silver cadmium aluminum telluride AgCd2AlTe4 (I-42m) by r²SCAN (remark: without LO-TO splitting) => top zone-centre optical mode 298 cm-1
hafnium zirconium carbide HfZr2C3 (P3m1) by r²SCAN => lowest q = 0 optical phonon frequency ν_opt (minus sign if imaginary) 76.42 cm-1
intermetallic SrCo3Ga2 (P6/mmm) by PET-OMat-S (machine-learned potential) (remark: without LO-TO splitting) => top zone-centre optical mode 282 cm-1
hafnium tantalum carbide Hf3TaC4 (P4/mmm) by SCAN => calculated band gap E_g 0.00 eV